[PBEsol] AsGa3NP in P3m1, +1.2% biaxial strain in the (11-20) plane: mean density of states in a window of roughly ±0.2 eV centred on EF = 0.089 states/eV per atom, strain energy Es = 3.013 meV/atom, average in-plane stress (tensile positive) = 2.095 GPa
[MACE-MPA-0 (machine-learned potential)] AlGa2O6Sc in R3: c44 = 77.92 GPa, Poisson's ratio νH in the Hill approximation = 0.306, longitudinal sound velocity vl (polycrystalline) = 7.782 km s⁻¹, polycrystalline transverse sound velocity = 4.113 km s⁻¹, ΘD (elastic) = 632.3 K